Relaxed structures from a DFT study of a C vacancy near the interface of SiO2 on 4H-SiC(1-100)

They can include metastable forms and reference structures, such as a clean host or a free molecule. Learned potentials proposed many of the starting structures, and made any amorphous part.

A periodic cell (C79H4O69Si112, charge +1, net moment 1 μB), relaxed in r2SCAN:
264
Lattice="12.3112 0 0 0 10.0772 0 -0.1149 0.7693 25.09" pbc="T T T"
Si 7.63 5.171 0.185
Si 4.536 5.282 0.168
C 7.768 7.076 0.206
C 1.497 7.187 0.235
C 4.613 7.196 0.15
H 3.042 10.034 0.17
Si 10.758 5.148 0.345
Si 1.487 5.297 0.307
C 10.75 7.04 0.37
Si 6.17 7.778 1.048
Si 6.104 2.697 1.132
Si 3.035 2.788 1.118
C 9.161 4.547 1.127
C 6.082 4.581 1.052
Si 3.063 7.768 1.122
Si 9.193 2.703 1.221
Si 12.303 2.657 1.155
C -0.003 4.542 1.174
C 3.042 4.681 1.182
Si 9.224 7.764 1.196
Si 12.29 7.766 1.178
C 3.05 9.636 1.195
C 12.242 9.644 1.191
C 6.175 9.661 1.155
C 9.201 9.659 1.177
Si 1.506 0.201 2.035
Si 4.601 0.21 2.013
C 1.535 2.093 2.031
C 4.559 2.107 2.002
Si 7.673 0.195 2.082
Si 10.731 0.192 2.091
C 7.641 2.091 2.065
C 10.751 2.087 2.072
Si 6.117 5.223 2.869
Si 9.189 5.218 2.911
Si 12.29 5.207 2.944
Si 3.052 5.257 2.942
C 3.061 7.145 2.917
C 6.157 7.122 2.851
C 12.295 7.108 2.944
C 9.221 7.114 2.953
Si 1.519 2.713 3.811
Si 4.577 2.716 3.791
Si 7.658 2.712 3.821
Si 10.747 2.71 3.83
C 1.517 4.603 3.843
C 4.591 4.606 3.804
C 7.651 4.599 3.799
C 10.735 4.598 3.818
Si 7.674 7.742 3.804
Si 10.761 7.739 3.839
Si 1.52 7.754 3.818
Si 4.612 7.759 3.773
C 1.506 9.642 3.821
C 4.602 9.647 3.8
C 7.676 9.63 3.843
C 10.744 9.627 3.855
Si 3.055 0.192 4.688
Si 6.132 0.194 4.698
Si 9.209 0.187 4.727
Si 12.286 0.191 4.717
C 3.05 2.087 4.698
C 6.118 2.087 4.688
C 9.205 2.085 4.716
C 12.287 2.089 4.713
Si 1.508 5.232 5.612
Si 4.593 5.233 5.576
Si 7.664 5.231 5.577
Si 10.74 5.231 5.594
C 1.52 7.127 5.613
C 4.607 7.13 5.568
C 7.679 7.123 5.585
C 10.764 7.122 5.629
Si 3.047 2.712 6.464
Si 6.128 2.71 6.45
Si 9.209 2.71 6.485
Si 12.275 2.715 6.481
C 3.053 4.601 6.497
C 6.123 4.597 6.462
C 9.206 4.599 6.482
C 12.269 4.607 6.504
Si 9.215 7.749 6.487
Si -0.007 7.753 6.519
Si 3.068 7.751 6.465
Si 6.145 7.752 6.459
C -0.025 9.636 6.503
C 3.052 9.638 6.477
C 6.137 9.638 6.475
C 9.216 9.636 6.504
C 4.591 2.085 7.324
Si 4.597 10.268 7.343
C 1.497 2.091 7.359
C 7.665 2.084 7.354
C 10.75 2.091 7.399
Si 1.511 10.271 7.362
Si 7.674 10.268 7.366
Si 10.751 10.27 7.392
Si 6.126 5.229 8.224
C 6.162 7.122 8.232
Si 3.059 5.225 8.277
Si 9.204 5.229 8.257
Si 12.254 5.235 8.283
C 3.093 7.115 8.262
C 9.221 7.123 8.27
C 0.004 7.128 8.355
Si 1.48 2.7 9.126
Si 4.598 2.715 9.07
Si 7.661 2.71 9.118
C 7.652 4.598 9.098
Si 4.651 7.742 9.12
Si 7.682 7.752 9.147
C 4.6 9.626 9.117
C 7.68 9.636 9.146
Si 10.743 2.709 9.183
C 1.475 4.608 9.153
C 4.607 4.601 9.165
C 10.721 4.602 9.213
Si 1.606 7.78 9.18
Si 10.733 7.753 9.185
C 10.755 9.636 9.18
C 1.51 9.651 9.159
C 3.052 2.072 9.904
C 6.106 2.076 9.959
C 9.191 2.078 10.027
Si 3.069 10.263 9.991
Si 6.13 10.272 9.992
Si 9.211 10.273 10.048
C -0.02 2.091 10.113
Si -0.026 10.264 10.073
Si 7.628 5.231 10.844
Si 1.39 5.19 10.929
C 4.695 7.114 10.909
C 7.667 7.132 10.937
Si 4.638 5.224 10.969
Si 10.675 5.231 11.017
C 10.661 7.126 10.993
Si 3.013 2.713 11.6
Si 3.146 7.774 11.634
Si 6.057 2.685 11.708
C 2.989 4.632 11.721
Si 9.192 2.672 11.801
C 9.093 4.548 11.784
Si 6.174 7.815 11.842
C 3.067 9.611 11.769
C 6.126 9.686 11.766
C 9.207 9.684 11.841
Si -0.037 2.725 11.93
C 6.186 4.556 11.859
Si 12.153 7.731 11.855
Si 9.132 7.814 11.889
C -0.005 9.582 11.869
C 12.207 4.621 11.954
C 1.598 2.052 12.646
C 4.496 2.123 12.584
C 7.585 2.115 12.637
C 10.721 2.055 12.722
Si 1.567 10.218 12.694
Si 4.585 10.303 12.659
Si 7.634 10.331 12.685
Si 10.74 10.26 12.803
O 8.679 4.946 13.149
O 3.038 6.989 13.079
O 12.218 7.082 13.334
Si 2.916 5.378 13.415
Si 7.136 4.45 13.532
O 6.358 7.503 13.47
O 8.947 7.557 13.517
Si 0.035 5.469 13.645
H 10.668 2.434 13.753
O 2.106 2.543 13.938
O 7.292 2.836 13.887
Si 3.748 2.83 14.116
H 4.599 9.842 14.061
O 1.522 5.238 14.207
O 1.722 9.713 14.216
O 7.596 9.72 14.197
O 3.969 4.473 14.275
Si 7.634 8.091 14.359
O 10.825 9.782 14.361
O 11.331 5.07 14.818
O 6.621 5.125 14.866
O 4.203 2.134 15.469
O 2.82 7.734 15.702
Si 1.768 8.982 15.661
O 7.641 7.812 15.945
O 0.243 8.493 15.949
Si 11.192 9.385 15.905
Si 11.315 4.67 16.395
Si 6.112 5.168 16.401
O 11.003 3.084 16.469
O 5.085 6.42 16.466
O 9.954 8.657 16.608
O 2.279 10.082 16.744
O 11.531 0.607 16.781
Si 3.992 7.534 16.829
Si 4.191 2.857 16.922
O 5.485 3.796 16.979
O 2.948 3.878 17.077
O 0.444 4.928 17.125
O 10.126 5.462 17.12
O 4.626 9.035 17.084
O 7.438 5.266 17.261
Si 8.501 8.35 17.259
Si 11.702 2.02 17.474
O 0.941 2.422 17.695
Si 3.585 10.15 17.721
Si 1.529 3.929 17.832
O 4.161 1.578 17.916
Si 8.797 5.534 18.043
O 7.774 9.644 17.96
O 3.233 7.12 18.202
O 8.663 7.145 18.365
O 11.045 2.123 18.935
O 8.888 4.362 19.172
O 3.188 9.598 19.192
O 1.806 4.334 19.366
Si 8.019 10.203 19.503
Si 3.33 8.016 19.557
O 9.594 9.788 19.612
O 7.89 1.783 19.79
O 4.816 7.766 20.132
Si 8.56 3.24 20.335
O 11.689 8.149 20.343
Si 11.288 2.15 20.54
O 2.083 7.604 20.469
O 7.013 9.308 20.465
Si 10.673 9.369 20.741
Si 1.208 4.336 20.87
O 0.209 3.074 21.014
O 9.912 2.78 21.106
O 0.389 5.731 21.06
Si 0.607 7.339 21.069
Si 6.109 8.058 21.057
O 11.543 10.708 21.05
O 6.934 6.666 21.23
O 7.785 4.169 21.453
O 2.444 4.146 21.936
O 9.669 8.98 21.939
Si 7.8 5.644 22.162
O 9.239 6.427 22.353
O 5.489 8.334 22.52
O 0.615 7.899 22.574
Si 9.374 7.895 23.066
O 2.938 8.963 23.108
Si 2.748 4.508 23.483
Si 1.408 8.794 23.638
Si 4.477 8.928 23.604
O 7.307 5.474 23.714
O 0.776 10.309 23.684
O 4.97 10.493 23.733
O 4.099 5.42 23.75
O 7.652 0.904 23.855
O 10.5 0.875 23.885
O 1.463 5.422 23.901
O 8 8.25 23.906
H 10.702 5.495 24.027
O 10.653 8.132 24.043
Si 6.175 1.121 24.547
Si 11.989 1.043 24.559
Si 9.076 1.211 24.594
O 2.863 3.263 24.564
O 5.962 2.731 24.744
O -0.087 2.662 24.766
O 9.087 2.833 24.811

A periodic cell (C79H4O69Si112, charge +2), relaxed in r2SCAN:
264
Lattice="12.3112 0 0 0 10.0772 0 -0.1149 0.7693 25.09" pbc="T T T"
Si 7.629 5.166 0.179
Si 4.535 5.277 0.164
C 7.766 7.071 0.202
C 1.496 7.18 0.234
C 4.61 7.19 0.152
H 3.041 10.028 0.171
Si 10.756 5.142 0.341
Si 1.486 5.29 0.303
C 10.748 7.034 0.369
Si 6.167 7.773 1.044
Si 6.102 2.693 1.13
Si 3.033 2.783 1.113
C 9.159 4.541 1.126
C 6.081 4.576 1.052
Si 3.061 7.761 1.117
Si 9.19 2.697 1.219
Si 12.301 2.651 1.151
C -0.004 4.536 1.172
C 3.041 4.675 1.182
Si 9.219 7.759 1.191
Si 12.288 7.759 1.173
C 3.049 9.629 1.196
C 12.24 9.638 1.19
C 6.172 9.655 1.156
C 9.198 9.653 1.175
Si 1.503 0.195 2.03
Si 4.599 0.204 2.011
C 1.534 2.087 2.03
C 4.557 2.101 2.004
Si 7.67 0.19 2.078
Si 10.728 0.186 2.084
C 7.639 2.086 2.066
C 10.749 2.08 2.071
Si 3.051 5.249 2.938
Si 6.115 5.216 2.865
Si 9.185 5.211 2.905
Si 12.288 5.2 2.938
C 3.058 7.138 2.918
C 6.152 7.116 2.855
C 12.291 7.101 2.943
C 9.213 7.107 2.95
Si 1.518 2.706 3.806
Si 4.577 2.709 3.788
Si 7.656 2.705 3.819
Si 10.745 2.702 3.825
C 1.516 4.595 3.842
C 4.59 4.599 3.805
C 7.649 4.593 3.8
C 10.733 4.59 3.816
Si 1.518 7.747 3.809
Si 7.668 7.736 3.801
Si 10.753 7.732 3.825
Si 4.607 7.753 3.771
C 1.504 9.634 3.822
C 4.599 9.64 3.804
C 7.673 9.623 3.845
C 10.74 9.62 3.853
Si 3.052 0.184 4.684
Si 6.129 0.187 4.697
Si 9.206 0.182 4.723
Si 12.283 0.185 4.708
C 3.048 2.079 4.702
C 6.116 2.08 4.692
C 9.204 2.078 4.718
C 12.286 2.08 4.713
Si 1.508 5.221 5.606
Si 4.594 5.222 5.572
Si 7.662 5.224 5.574
Si 10.736 5.22 5.585
C 1.514 7.117 5.613
C 4.599 7.12 5.579
C 7.67 7.116 5.591
C 10.75 7.112 5.616
Si 6.128 2.702 6.45
Si 3.049 2.7 6.462
Si 9.207 2.704 6.482
Si 12.273 2.702 6.475
C 3.055 4.592 6.498
C 6.123 4.59 6.466
C 9.206 4.593 6.484
C 12.27 4.593 6.501
Si -0.028 7.745 6.481
Si 3.06 7.745 6.461
Si 6.138 7.745 6.464
Si 9.207 7.744 6.48
C -0.03 9.627 6.502
C 3.049 9.628 6.484
C 6.133 9.63 6.482
C 9.214 9.63 6.505
C 4.591 2.075 7.331
Si 4.596 10.26 7.345
C 1.497 2.075 7.367
C 7.665 2.079 7.358
C 10.75 2.087 7.402
Si 1.508 10.256 7.356
Si 7.672 10.264 7.364
Si 10.746 10.267 7.386
Si 6.129 5.22 8.225
C 6.146 7.114 8.248
Si 3.068 5.209 8.27
Si 9.204 5.224 8.254
Si 12.249 5.212 8.269
C 3.066 7.106 8.294
C 9.211 7.119 8.272
C 12.269 7.107 8.311
Si 1.488 2.681 9.126
Si 4.602 2.699 9.075
Si 7.664 2.705 9.117
C 1.49 4.596 9.145
C 7.657 4.594 9.103
Si 4.637 7.74 9.133
Si 1.513 7.755 9.076
Si 7.676 7.75 9.146
C 4.599 9.615 9.127
C 7.68 9.632 9.149
Si 10.744 2.709 9.181
C 4.611 4.59 9.173
C 10.726 4.604 9.217
Si 10.717 7.758 9.174
C 1.501 9.614 9.182
C 10.754 9.637 9.182
C 3.053 2.044 9.92
C 6.111 2.069 9.967
C 9.196 2.08 10.031
Si 3.071 10.227 10
Si 6.135 10.266 9.995
Si 9.21 10.277 10.048
C -0.014 2.096 10.116
Si -0.035 10.274 10.076
Si 7.648 5.226 10.847
Si 1.484 5.153 10.903
C 4.689 7.101 10.929
C 7.683 7.129 10.938
Si 4.67 5.203 10.977
Si 10.703 5.244 11.015
C 10.69 7.141 10.997
Si 3.038 2.687 11.616
Si 6.076 2.675 11.717
C 3.036 4.612 11.748
Si 9.204 2.686 11.8
C 9.12 4.562 11.79
Si 3.266 7.748 11.841
C 3.056 9.563 11.794
C 6.138 9.677 11.77
C 9.217 9.698 11.847
Si -0.009 2.743 11.928
C 6.21 4.548 11.867
C -0.04 4.675 11.929
Si 6.205 7.811 11.852
Si 9.14 7.828 11.899
Si 12.113 7.833 11.886
C -0.012 9.637 11.884
C 4.513 2.09 12.596
C 7.605 2.119 12.645
C 1.617 2.051 12.66
C 10.739 2.1 12.728
Si 1.567 10.224 12.727
Si 4.609 10.282 12.673
Si 7.646 10.334 12.694
Si 10.733 10.305 12.821
O 8.699 4.948 13.154
O 3.206 6.933 13.234
O 0.045 7.11 13.297
Si 7.157 4.452 13.548
Si 2.982 5.314 13.472
O 6.379 7.498 13.474
O 8.964 7.563 13.522
Si 0.095 5.492 13.642
H 10.676 2.485 13.758
O 7.306 2.836 13.893
O 2.127 2.531 13.952
Si 3.775 2.767 14.149
H 4.61 9.809 14.071
O 1.566 5.217 14.219
O 1.729 9.71 14.237
O 7.603 9.719 14.201
O 4.024 4.401 14.308
Si 7.649 8.09 14.375
O 10.823 9.797 14.36
O 11.364 5.13 14.798
O 6.645 5.133 14.876
O 4.215 2.072 15.502
O 2.797 7.739 15.74
Si 1.758 8.992 15.7
Si 11.183 9.408 15.916
O 7.644 7.811 15.955
O 0.227 8.507 15.954
O 11.023 3.111 16.432
Si 11.327 4.7 16.381
Si 6.111 5.171 16.41
O 5.071 6.416 16.449
O 9.942 8.68 16.605
O 11.529 0.636 16.766
O 2.272 10.098 16.769
Si 4.198 2.842 16.941
Si 3.988 7.532 16.85
O 5.49 3.786 16.961
O 2.954 3.868 17.062
O 0.457 4.95 17.11
O 10.117 5.471 17.091
O 4.617 9.036 17.095
O 7.425 5.283 17.284
Si 8.5 8.357 17.276
Si 11.698 2.05 17.462
O 0.937 2.443 17.692
Si 3.583 10.15 17.749
Si 1.536 3.945 17.826
O 4.16 1.578 17.951
Si 8.802 5.538 18.043
O 7.762 9.646 17.967
O 3.246 7.105 18.224
O 8.68 7.149 18.369
O 11.028 2.144 18.916
O 8.904 4.363 19.163
O 3.182 9.587 19.21
O 1.818 4.353 19.357
Si 8.018 10.208 19.511
Si 3.333 8.006 19.579
O 9.592 9.784 19.607
O 7.894 1.788 19.789
O 4.822 7.768 20.145
Si 8.568 3.243 20.331
O 11.691 8.147 20.338
Si 11.29 2.154 20.523
O 2.084 7.591 20.483
O 7.015 9.314 20.475
Si 10.675 9.369 20.734
Si 1.212 4.338 20.86
O 0.22 3.069 20.986
O 11.547 10.71 21.026
O 9.919 2.783 21.102
O 0.382 5.725 21.057
Si 0.602 7.332 21.071
Si 6.116 8.061 21.067
O 6.944 6.671 21.231
O 7.792 4.174 21.445
O 2.444 4.143 21.93
O 9.677 8.983 21.939
Si 7.806 5.645 22.16
O 9.245 6.427 22.357
O 5.498 8.331 22.532
O 0.606 7.891 22.576
Si 9.378 7.897 23.063
O 2.936 8.952 23.107
Si 2.748 4.502 23.477
Si 1.405 8.787 23.634
Si 4.474 8.924 23.604
O 7.309 5.469 23.711
O 0.775 10.303 23.683
O 4.961 10.49 23.738
O 4.098 5.413 23.75
O 7.646 0.899 23.854
O 10.498 0.87 23.884
O 1.462 5.414 23.9
O 8.003 8.25 23.906
H 10.701 5.488 24.024
O 10.654 8.133 24.046
Si 6.17 1.117 24.543
Si 11.987 1.037 24.553
Si 9.072 1.206 24.589
O 2.862 3.258 24.562
O 5.959 2.726 24.745
O -0.088 2.656 24.766
O 9.083 2.827 24.811

A periodic cell (C79H4O69Si112, charge +2), relaxed in r2SCAN:
264
Lattice="12.3112 0 0 0 10.0772 0 -0.1149 0.7693 25.09" pbc="T T T"
Si 7.634 5.159 0.178
Si 4.534 5.267 0.163
C 7.77 7.064 0.203
C 1.495 7.172 0.237
C 4.611 7.181 0.157
H 3.039 10.017 0.176
Si 10.756 5.133 0.343
Si 1.485 5.282 0.305
C 10.75 7.026 0.374
C 6.084 4.567 1.049
Si 6.17 7.763 1.047
Si 6.104 2.683 1.133
Si 3.032 2.773 1.111
C 9.161 4.532 1.13
Si 3.061 7.75 1.123
Si 12.301 2.641 1.157
Si 9.191 2.688 1.225
C -0.004 4.526 1.176
C 3.04 4.665 1.182
Si 9.222 7.749 1.196
Si 12.289 7.749 1.18
C 3.048 9.618 1.201
C 6.174 9.645 1.161
C 9.2 9.643 1.181
C 12.24 9.628 1.195
Si 1.503 0.183 2.036
Si 4.6 0.193 2.014
C 1.535 2.076 2.033
C 4.556 2.091 2.004
Si 7.672 0.179 2.084
Si 10.73 0.175 2.092
C 7.64 2.075 2.071
C 10.75 2.07 2.078
Si 3.052 5.237 2.939
Si 6.118 5.205 2.865
Si 9.188 5.199 2.91
Si 12.289 5.188 2.942
C 3.059 7.125 2.922
C 6.157 7.105 2.857
C 12.293 7.089 2.949
C 9.218 7.096 2.956
Si 1.519 2.692 3.811
Si 4.577 2.696 3.79
Si 7.657 2.693 3.824
Si 10.746 2.689 3.833
C 1.517 4.582 3.845
C 4.591 4.586 3.805
C 7.651 4.581 3.803
C 10.735 4.577 3.822
Si 1.519 7.734 3.817
Si 4.611 7.74 3.772
Si 7.673 7.723 3.807
Si 10.757 7.719 3.835
C 1.505 9.621 3.828
C 4.6 9.627 3.808
C 7.675 9.61 3.851
C 10.742 9.607 3.861
Si 3.053 0.171 4.69
Si 6.13 0.174 4.7
Si 9.208 0.168 4.731
Si 12.285 0.17 4.718
C 3.049 2.065 4.705
C 6.117 2.067 4.694
C 9.205 2.065 4.725
C 12.288 2.066 4.72
Si 1.51 5.207 5.609
Si 4.596 5.209 5.572
Si 7.664 5.21 5.577
Si 10.739 5.206 5.592
C 1.516 7.103 5.62
C 4.605 7.107 5.576
C 7.678 7.103 5.598
C 10.755 7.098 5.628
Si 3.049 2.684 6.467
Si 6.128 2.688 6.453
Si 9.209 2.688 6.49
Si 12.276 2.685 6.484
C 3.056 4.576 6.497
C 6.124 4.575 6.467
C 9.207 4.578 6.488
C 12.273 4.578 6.508
Si -0.025 7.727 6.5
Si 3.068 7.728 6.462
Si 6.142 7.731 6.463
Si 9.214 7.728 6.494
C -0.029 9.61 6.514
C 3.049 9.613 6.489
C 6.135 9.617 6.484
C 9.217 9.615 6.516
C 4.591 2.061 7.334
Si 4.596 10.246 7.347
C 1.498 2.056 7.376
C 7.664 2.064 7.363
C 10.752 2.068 7.411
Si 1.507 10.239 7.37
Si 7.672 10.249 7.369
Si 10.75 10.248 7.399
Si 6.13 5.206 8.225
C 6.153 7.099 8.245
Si 3.072 5.193 8.265
Si 9.204 5.208 8.257
Si 12.253 5.195 8.278
C -0.026 7.09 8.344
C 3.073 7.093 8.281
C 9.224 7.103 8.292
Si 1.487 2.66 9.135
Si 4.6 2.684 9.078
Si 7.661 2.691 9.123
C 7.656 4.579 9.105
Si 1.539 7.733 9.075
Si 4.644 7.724 9.127
C 4.597 9.601 9.127
Si 10.745 2.684 9.192
C 1.493 4.577 9.151
C 4.611 4.576 9.173
C 10.726 4.584 9.218
Si 7.678 7.735 9.151
Si 10.73 7.742 9.21
C 1.502 9.582 9.196
C 7.677 9.617 9.153
C 10.753 9.616 9.2
C 3.054 2.03 9.926
C 6.108 2.055 9.972
C 9.193 2.064 10.037
Si 3.07 10.216 10.005
Si 6.129 10.252 9.999
C -0.013 2.059 10.135
Si -0.036 10.218 10.111
Si 9.204 10.262 10.054
Si 7.642 5.212 10.848
O 1.696 7.031 10.841
Si 1.509 5.143 10.893
C 4.682 7.093 10.921
C 7.672 7.116 10.943
Si 4.666 5.195 10.974
Si 10.69 5.227 11.007
C 10.696 7.123 11.047
Si 3.034 2.674 11.622
Si 6.064 2.662 11.723
C 3.03 4.594 11.747
Si 9.196 2.669 11.805
C 9.114 4.542 11.79
Si 3.207 7.717 11.766
C 3.044 9.542 11.787
C 6.125 9.666 11.773
C 9.203 9.687 11.849
Si -0.013 2.737 11.937
C 6.202 4.535 11.866
C -0.036 4.684 11.899
Si 6.186 7.797 11.851
Si 9.121 7.816 11.9
C -0.024 9.553 11.946
Si 12.036 7.718 12.144
C 4.5 2.082 12.611
C 7.595 2.108 12.648
C 1.605 2.041 12.665
C 10.735 2.086 12.735
Si 1.562 10.202 12.735
Si 4.587 10.264 12.673
Si 7.63 10.325 12.694
Si 10.72 10.288 12.821
O 8.693 4.941 13.153
O 3.19 6.95 13.186
Si 7.149 4.443 13.542
Si 2.962 5.342 13.451
Si 0.056 5.641 13.537
O 6.377 7.494 13.477
O 8.96 7.556 13.528
H 10.67 2.463 13.767
O 7.303 2.83 13.896
O 2.101 2.554 13.951
H 4.598 9.795 14.072
Si 3.752 2.782 14.153
O 1.515 5.377 14.158
O 7.595 9.718 14.203
O 3.962 4.423 14.326
O 1.746 9.711 14.253
Si 7.644 8.091 14.376
O 10.783 9.753 14.357
O 11.359 5.353 14.76
O 6.606 5.131 14.854
O 4.203 2.098 15.508
Si 1.763 9.004 15.717
O 2.799 7.748 15.75
O 0.219 8.523 15.94
Si 11.177 9.439 15.918
O 7.666 7.825 15.958
O 11.076 3.214 16.337
Si 11.362 4.814 16.326
Si 6.119 5.181 16.402
O 5.09 6.436 16.465
O 11.551 0.72 16.668
O 9.954 8.737 16.661
O 2.26 10.105 16.797
Si 4.203 2.869 16.946
Si 3.998 7.548 16.857
O 5.507 3.798 16.973
O 2.98 3.92 17.061
O 0.497 5.036 17.055
O 10.152 5.527 17.097
O 4.616 9.058 17.097
O 7.467 5.29 17.223
Si 8.497 8.381 17.288
Si 11.708 2.131 17.383
O 0.941 2.52 17.647
Si 1.551 4.017 17.797
Si 3.585 10.168 17.761
O 4.15 1.602 17.954
Si 8.816 5.561 18.024
O 7.739 9.659 17.975
O 3.253 7.124 18.229
O 8.668 7.163 18.372
O 11.024 2.179 18.837
O 8.899 4.378 19.137
O 3.197 9.604 19.224
O 1.819 4.416 19.332
Si 8.002 10.223 19.516
Si 3.337 8.019 19.587
O 9.575 9.793 19.607
O 7.883 1.804 19.783
O 4.822 7.772 20.156
Si 8.57 3.26 20.309
O 11.689 8.16 20.329
Si 11.297 2.173 20.448
O 2.08 7.604 20.48
O 7.007 9.33 20.488
Si 10.675 9.385 20.721
Si 1.213 4.36 20.837
O 0.229 3.082 20.914
O 11.554 0.655 20.962
O 9.934 2.797 21.049
O 0.374 5.738 21.053
Si 0.597 7.345 21.067
Si 6.118 8.068 21.077
O 6.952 6.681 21.23
O 7.81 4.189 21.433
O 2.433 4.151 21.919
O 9.7 9.002 21.947
Si 7.82 5.656 22.156
O 9.256 6.443 22.347
O 5.501 8.325 22.543
O 0.602 7.897 22.573
Si 9.391 7.909 23.064
O 2.936 8.944 23.112
Si 2.741 4.499 23.471
Si 1.404 8.782 23.638
Si 4.473 8.917 23.613
O 4.093 5.408 23.747
O 7.325 5.468 23.706
O 0.776 10.3 23.686
O 4.959 10.484 23.744
O 7.648 0.891 23.859
O 10.498 0.863 23.888
O 1.457 5.411 23.899
O 8.014 8.25 23.908
H 10.698 5.48 24.026
O 10.664 8.132 24.053
Si 6.172 1.108 24.549
Si 11.986 1.029 24.559
Si 9.073 1.196 24.595
O 2.856 3.253 24.557
O 5.962 2.717 24.748
O -0.089 2.648 24.771
O 9.084 2.818 24.817
